First-principles data

| Formula | Space group | Functional | Energy of mixing from BeHg3S2Te2 and MgHg3S2Te2 in the R3m structure [meV/atom] |
|---|---|---|---|
| MgBe2Hg9S6Te6 | Cm, No. 8 | r²SCAN+D3(BJ) | -6.109 |
| Mg2BeHg9S6Te6 | Cm, No. 8 | HSE06 | -4.962 |